{"formula": "alpha-Al2O3", "case": "lanthanum replacing aluminum (LaAl), charge 0, atom: Al with 6 O at 1.89 to 1.94 Å, 3.1 Å from the defect", "xc": "PBEsol ΔSCF on r²SCAN geometries", "remark": "such values missed their lab check, which had only other elements", "ΔE_B(Al 2p) relative to the perfect crystal [eV]": -0.24}
{"formula": "wurtzite AlN", "case": "selenium replacing nitrogen (SeN), charge +1, atom: Al with 3 N at 1.86 Å and 1 Se at 2.34 Å, 2.3 Å from the defect", "xc": "PBEsol ΔSCF on r²SCAN geometries", "remark": "such values missed their lab check, which had only other elements", "ΔE_B(Al 2p) relative to the perfect crystal [eV]": 0.63}